Computed values

With DFT (r2SCAN), we obtain for InScY₂S₆ (space group R3) an Y-projected ⟨ωph⟩ of 140 1/cm, a Sc-projected ⟨ωph⟩ of 201 1/cm, an In-projected ⟨ωph⟩ of 110 1/cm and a S-projected ⟨ωph⟩ of 226 1/cm. With DFT (r2SCAN), we obtain for CuNaPO₄ (space group P2₁2₁2₁) a Na-projected ⟨ωph⟩ of 174 1/cm, a Cu-projected ⟨ωph⟩ of 202 1/cm, a P-projected ⟨ωph⟩ of 629 1/cm and an O-projected ⟨ωph⟩ of 503 1/cm. With DFT (r2SCAN), we obtain for Be₁₇Ca₁₂O₂₉ (space group F-43m) a Ca-projected ⟨ωph⟩ of 236 1/cm, a Be-projected ⟨ωph⟩ of 683 1/cm and an O-projected ⟨ωph⟩ of 464 1/cm. Calculations on BaMo3Te3 (space group P63/m) with r2SCAN+rVV10 yield a Ba-projected ⟨ωph⟩ of 77 1/cm, a Mo-projected ⟨ωph⟩ of 199 1/cm and a Te-projected ⟨ωph⟩ of 109 1/cm. With r2SCAN+U, we obtain for MnAg₃F₈ (space group R-3) an Ag-projected ⟨ωph⟩ of 100 1/cm, a Mn-projected ⟨ωph⟩ of 366 1/cm and a F-projected ⟨ωph⟩ of 270 1/cm. Calculations on Ba4RhSbO8 (space group Cmmm) with DFT (r2SCAN) yield a Ba-projected ⟨ωph⟩ of 111 1/cm, a Rh-projected ⟨ωph⟩ of 227 1/cm, a Sb-projected ⟨ωph⟩ of 242 1/cm and an O-projected ⟨ωph⟩ of 361 1/cm. With r2SCAN+rVV10, we obtain for In₂BaAs₂ (space group P2/m) a Ba-projected ⟨ωph⟩ of 84 1/cm, an In-projected ⟨ωph⟩ of 112 1/cm and an As-projected ⟨ωph⟩ of 150 1/cm. Calculations on ZnMgTe₂ (space group I-42d) with r2SCAN+rVV10 yield a Mg-projected ⟨ωph⟩ of 232 1/cm, a Zn-projected ⟨ωph⟩ of 135 1/cm and a Te-projected ⟨ωph⟩ of 105 1/cm. Calculations on NaNiSO₄F (space group C2/c) with r2SCAN+U yield a Na-projected ⟨ωph⟩ of 168 1/cm, a Ni-projected ⟨ωph⟩ of 221 1/cm, a S-projected ⟨ωph⟩ of 685 1/cm, an O-projected ⟨ωph⟩ of 515 1/cm and a F-projected ⟨ωph⟩ of 338 1/cm. Calculations on La4Ti3O12 (space group R-3) with DFT (r2SCAN) yield a La-projected ⟨ωph⟩ of 125 1/cm, a Ti-projected ⟨ωph⟩ of 323 1/cm and an O-projected ⟨ωph⟩ of 394 1/cm. With DFT (r2SCAN), we obtain for RhPSe (space group P2₁3) a Rh-projected ⟨ωph⟩ of 204 1/cm, a P-projected ⟨ωph⟩ of 348 1/cm and a Se-projected ⟨ωph⟩ of 207 1/cm. With DFT (r2SCAN), we obtain for BiAg₆F₁₂ (space group P-1) an Ag-projected ⟨ωph⟩ of 109 1/cm, a Bi-projected ⟨ωph⟩ of 106 1/cm and a F-projected ⟨ωph⟩ of 216 1/cm. Calculations on GaScZnO₄ (space group Imma) with DFT (r2SCAN) yield a Zn-projected ⟨ωph⟩ of 178 1/cm, a Sc-projected ⟨ωph⟩ of 297 1/cm, a Ga-projected ⟨ωph⟩ of 222 1/cm and an O-projected ⟨ωph⟩ of 451 1/cm. Calculations on ZnMgGe₂O₆ (space group C2/c) with DFT (r2SCAN) yield a Mg-projected ⟨ωph⟩ of 328 1/cm, a Zn-projected ⟨ωph⟩ of 167 1/cm, a Ge-projected ⟨ωph⟩ of 299 1/cm and an O-projected ⟨ωph⟩ of 483 1/cm. Calculations on MgZnS2 (space group Pmc21) with DFT (r2SCAN) yield a Mg-projected ⟨ωph⟩ of 264 1/cm, a Zn-projected ⟨ωph⟩ of 145 1/cm and a S-projected ⟨ωph⟩ of 255 1/cm. With DFT (r2SCAN), we obtain for MgAg₅SbO₆ (space group P-31c) an Ag-projected ⟨ωph⟩ of 112 1/cm, a Mg-projected ⟨ωph⟩ of 296 1/cm, a Sb-projected ⟨ωph⟩ of 223 1/cm and an O-projected ⟨ωph⟩ of 426 1/cm. Calculations on Zn₅La (space group P6/mmm) with DFT (r2SCAN) yield a La-projected ⟨ωph⟩ of 104 1/cm and a Zn-projected ⟨ωph⟩ of 130 1/cm. With DFT (r2SCAN), we obtain for Fe₂Se₃S (space group Pm) a Fe-projected ⟨ωph⟩ of 267 1/cm, a Se-projected ⟨ωph⟩ of 204 1/cm and a S-projected ⟨ωph⟩ of 302 1/cm. With DFT (r2SCAN), we obtain for tau-ZrH₂P₂O₈ a Zr-projected ⟨ωph⟩ of 238 1/cm, a H-projected ⟨ωph⟩ of 1644 1/cm, a P-projected ⟨ωph⟩ of 652 1/cm and an O-projected ⟨ωph⟩ of 495 1/cm. Calculations on LaZnF5 (space group C2/c) with DFT (r2SCAN) yield a La-projected ⟨ωph⟩ of 143 1/cm, a Zn-projected ⟨ωph⟩ of 194 1/cm and a F-projected ⟨ωph⟩ of 245 1/cm. Calculations on Ti6C3N2 (space group C2/m) with DFT (r2SCAN) yield a Ti-projected ⟨ωph⟩ of 300 1/cm, a C-projected ⟨ωph⟩ of 614 1/cm and a N-projected ⟨ωph⟩ of 523 1/cm. Calculations on CaScO₄B (space group Pnma) with DFT (r2SCAN) yield a Ca-projected ⟨ωph⟩ of 235 1/cm, a Sc-projected ⟨ωph⟩ of 273 1/cm, a B-projected ⟨ωph⟩ of 897 1/cm and an O-projected ⟨ωph⟩ of 469 1/cm. With DFT (r2SCAN), we obtain for CaCuMg14O16 (space group Pmmm) a Ca-projected ⟨ωph⟩ of 319 1/cm, a Cu-projected ⟨ωph⟩ of 210 1/cm, a Mg-projected ⟨ωph⟩ of 336 1/cm and an O-projected ⟨ωph⟩ of 431 1/cm. Calculations on orthorhombic VPO₄ (space group Cmcm) with r2SCAN+U yield a V-projected ⟨ωph⟩ of 290 1/cm, a P-projected ⟨ωph⟩ of 639 1/cm and an O-projected ⟨ωph⟩ of 532 1/cm. Experiment gives SnO (P4/nmm) a Debye temperature of 204 K (crystalline, from Sn-119 recoil-free fraction, Mossbauer f-factor). With r2SCAN+rVV10, we obtain for alpha-SnO (space group P4/nmm) a first moment of the normalized phonon density of states of 251 1/cm, a ΘD from the first moment of the phonon DOS of 481 K, a largest gap in the vibrational density of states (VDOS) of 0 1/cm, a ZPVE of 46.6 meV/atom and a specific isochoric heat capacity cv at T = 298 K of 0.319 kJ/(kg K). Calculations on TaCa₂Na₃O₆ (space group Fddd) with DFT (r2SCAN) yield a Na-projected ⟨ωph⟩ of 203 1/cm, a Ca-projected ⟨ωph⟩ of 256 1/cm, a Ta-projected ⟨ωph⟩ of 174 1/cm and an O-projected ⟨ωph⟩ of 413 1/cm. With DFT (r2SCAN), we obtain for RhCuSr₂O₆ (space group I4/m) a first moment of the normalized phonon density of states of 287 1/cm, a ΘD from the first moment of the phonon DOS of 551 K, a largest gap in the vibrational density of states (VDOS) of 0 1/cm, a ZPVE of 53.4 meV/atom and a specific isochoric heat capacity cv at T = 298 K of 0.475 kJ/(kg K). Calculations on IrGaFeO₆ (space group P-31c) with r2SCAN+U yield a first moment of the normalized phonon density of states of 381 1/cm, a ΘD from the first moment of the phonon DOS of 731 K, a largest gap in the vibrational density of states (VDOS) of 25 1/cm, a ZPVE of 70.9 meV/atom and a specific isochoric heat capacity cv at T = 298 K of 0.403 kJ/(kg K). Calculations on SrFeIrO5 (space group P-1) with r2SCAN+U yield a Sr-projected ⟨ωph⟩ of 135 1/cm, a Fe-projected ⟨ωph⟩ of 273 1/cm, an Ir-projected ⟨ωph⟩ of 193 1/cm and an O-projected ⟨ωph⟩ of 434 1/cm. Calculations on V₃CsO₈ (space group P2₁/m) with DFT (r2SCAN) yield a Cs-projected ⟨ωph⟩ of 55 1/cm, a V-projected ⟨ωph⟩ of 365 1/cm and an O-projected ⟨ωph⟩ of 447 1/cm. Calculations on CrHoO₃ (space group Pnma) with r2SCAN+U yield a Ho-projected ⟨ωph⟩ of 136 1/cm, a Cr-projected ⟨ωph⟩ of 332 1/cm and an O-projected ⟨ωph⟩ of 455 1/cm. With r2SCAN+U, we obtain for gillespite-type CrCaSi₄O₁₀ a Ca-projected ⟨ωph⟩ of 203 1/cm, a Cr-projected ⟨ωph⟩ of 248 1/cm, a Si-projected ⟨ωph⟩ of 604 1/cm and an O-projected ⟨ωph⟩ of 514 1/cm.